formula; space group; case; method; remark; result
BaRhAl6; P4/mmm, tetragonal; neutral barium vacancy defect, calculated in a cell of 32 atoms; r2SCAN; -; "average nearest-neighbor outward relaxation at the defect site -0.055 angstrom; displacement d_max of the most displaced host atom 0.179 angstrom"
Ga3Al4P6As; Cm, monoclinic; neutral gallium vacancy defect (site 1 of 3), calculated in a cell of 28 atoms; r2SCAN; -; "average nearest-neighbor outward relaxation at the defect site 0.002 angstrom; displacement d_max of the most displaced host atom 0.054 angstrom"
Zr3RhNiAuZn3; P3; neutral Au-on-Zr antisite, 27-atom cell; r2SCAN; -; "average nearest-neighbor outward relaxation at the defect site -0.019 angstrom; displacement d_max of the most displaced host atom 0.217 angstrom"
Ti6TaCo5; Immm, orthorhombic; neutral cobalt vacancy defect (site 1 of 3), calculated in a cell of 24 atoms; PBEsol; -; "average nearest-neighbor outward relaxation at the defect site -0.043 angstrom; displacement d_max of the most displaced host atom 0.074 angstrom"
SrRh2P2; P3221, trigonal; neutral strontium vacancy defect, calculated in a cell of 30 atoms; r2SCAN; -; "average nearest-neighbor outward relaxation at the defect site -0.047 angstrom; displacement d_max of the most displaced host atom 0.105 angstrom"
ordered Hf0.6Zr0.4S1.2Se0.8; P3m1, trigonal; neutral sulfur vacancy defect (site 2 of 6), calculated in a cell of 45 atoms; r²SCAN+D3(BJ); -; "average nearest-neighbor outward relaxation at the defect site 0.311 angstrom; displacement d_max of the most displaced host atom 0.328 angstrom"
GaAl5As3Sb3; Pm, monoclinic; neutral antimony-on-gallium antisite, calculated in a cell of 48 atoms; HSE06; -; "average nearest-neighbor outward relaxation at the defect site 0.258 angstrom; displacement d_max of the most displaced host atom 0.413 angstrom"
La4SbAs2Te; P2/m, monoclinic; neutral tellurium vacancy defect, calculated in a cell of 32 atoms; r2SCAN; -; "average nearest-neighbor outward relaxation at the defect site -0.006 angstrom; displacement d_max of the most displaced host atom 0.048 angstrom"
CaPb2SnTe4; P2/m; neutral Te vacancy (next to 1 Ca, 3 Pb and 2 Sn), 32-atom cell; r2SCAN; -; "average nearest-neighbor outward relaxation at the defect site -0.125 angstrom; displacement d_max of the most displaced host atom 0.511 angstrom"
RbCl2; I4/mmm, tetragonal; neutral rubidium vacancy defect, calculated in a cell of 30 atoms; PBEsol; -; "average nearest-neighbor outward relaxation at the defect site 0.210 angstrom; displacement d_max of the most displaced host atom 0.256 angstrom"
In5AlP4As2; Pm, monoclinic; neutral aluminum-on-phosphorus antisite (site 4 of 4), calculated in a cell of 24 atoms; r2SCAN; -; "average nearest-neighbor outward relaxation at the defect site 0.116 angstrom; displacement d_max of the most displaced host atom 0.267 angstrom"
Mg2Sc3MnS8; R-3m, rhombohedral; neutral scandium vacancy defect, calculated in a cell of 28 atoms; r2SCAN; -; "average nearest-neighbor outward relaxation at the defect site 0.056 angstrom; displacement d_max of the most displaced host atom 0.171 angstrom"
ordered Mg0.5Hg0.5Te; P-4m2, tetragonal; neutral magnesium vacancy defect, calculated in a cell of 32 atoms; r2SCAN; -; "average nearest-neighbor outward relaxation at the defect site -0.244 angstrom; displacement d_max of the most displaced host atom 0.245 angstrom"
Hf6RuGa2; P-62m; neutral Hf vacancy (14-fold site), 27-atom cell; r2SCAN; doubtful: the result may have an error that comes from the set-up or the analysis; average nearest-neighbor outward relaxation at the defect site -0.262 angstrom
Ta3W3Mo; Cm, monoclinic; neutral molybdenum vacancy defect, calculated in a cell of 28 atoms; r2SCAN; doubtful: the result may have an error that comes from the set-up or the analysis; average nearest-neighbor outward relaxation at the defect site -0.025 angstrom
NaLiSiH6; P312, trigonal; neutral lithium vacancy defect, calculated in a cell of 72 atoms; r2SCAN; -; "average nearest-neighbor outward relaxation at the defect site 0.016 angstrom; displacement d_max of the most displaced host atom 0.091 angstrom"
V2Mn3CoSi2; R3m, rhombohedral; neutral vanadium-on-cobalt antisite, calculated in a cell of 32 atoms; r2SCAN; -; "average nearest-neighbor outward relaxation at the defect site 0.009 angstrom; displacement d_max of the most displaced host atom 0.032 angstrom"
Y2Pt3AgGe4; P-4m2, tetragonal; neutral yttrium-on-platinum antisite (5-fold site), calculated in a cell of 30 atoms; r2SCAN; -; "average nearest-neighbor outward relaxation at the defect site 0.284 angstrom; displacement d_max of the most displaced host atom 0.395 angstrom"
Ag3Cu; P4/nmm; neutral Cu vacancy, 32-atom cell; r2SCAN; -; "average nearest-neighbor outward relaxation at the defect site -0.077 angstrom; displacement d_max of the most displaced host atom 0.200 angstrom"
W3VS7Se; Pm; neutral S vacancy (site 3 of 7), 24-atom cell; r²SCAN+D3(BJ); -; "average nearest-neighbor outward relaxation at the defect site 0.038 angstrom; displacement d_max of the most displaced host atom 0.143 angstrom"
Hf3TiNbN5; R3m, rhombohedral; neutral hafnium-on-niobium antisite, calculated in a cell of 40 atoms; r2SCAN; -; "average nearest-neighbor outward relaxation at the defect site -0.021 angstrom; displacement d_max of the most displaced host atom 0.124 angstrom"
WMo2S5Te; P3m1, trigonal; neutral molybdenum-on-tungsten antisite, calculated in a cell of 63 atoms; r²SCAN+rVV10; -; "average nearest-neighbor outward relaxation at the defect site 0.005 angstrom; displacement d_max of the most displaced host atom 0.008 angstrom"
AuCu2Zn; P4/mmm, tetragonal; neutral copper vacancy defect, calculated in a cell of 32 atoms; r2SCAN; -; "average nearest-neighbor outward relaxation at the defect site -0.021 angstrom; displacement d_max of the most displaced host atom 0.056 angstrom"
Zr4NbCN4; Cm; neutral Zr vacancy (site 1 of 4), 30-atom cell; r2SCAN; -; "average nearest-neighbor outward relaxation at the defect site 0.123 angstrom; displacement d_max of the most displaced host atom 0.134 angstrom"